Within r²SCAN+rVV10, the band of the antisymmetric Hf-O stretch of O bonded to two Al and Hf (mixed with the bend of OH bonded to two Al; skeletal bend at Al bonded to six O; the lower in wavenumber of 2 such; one mode per cell) at the reacting site after the step O-H* + (O)2HfCl2* → (O)3HfCl* + HCl (earlier: HfCl4 binds at O-H and loses Cl as HCl, then the grafted group loses Cl as HCl to another O-H) on OH-terminated α-Al2O3(0001) with 15.3 bridging OH nm⁻² (slab model with a cell area of 1.4 nm²) (remark: the product may have lower forms; less sure, as it couples to atoms that were held) is found to have a relative contribution of the named vibration to the band of 31 %.
Within r²SCAN+rVV10, the band of the bend of OH bonded to Si (mixed with the Si-O stretch of OH bonded to Si; the higher in wavenumber of 2 such; one mode per cell) at the reacting site before the step O-H* + O-HfBr3* → (O)2HfBr2* + HBr (earlier: HfBr4 binds at O-H and loses Br as HBr) on amorphous SiO2 with 4.1 OH per nm² (1.5 nm² cell) (remark: one small patch, and a learned potential made the glass) is found to have a relative contribution of the named vibration to the band of 63 %.
The band of the symmetric stretch of H bonded to Hf and Si (mixed with the antisymmetric stretch of H bonded to Hf and Si; 2 modes per cell) at the reacting site after the step O-H* + SiH3(NSi2H6) → O-SiH3* + disilazane on hydroxylated m-HfO2(-111) with 2.3 terminal and 2.3 bridging OH groups per nm² (slab model with a cell area of 1.3 nm²) was studied in r²SCAN+rVV10 (remark: the product may have lower forms), where its relative contribution of the named vibration to the band equals 77 %.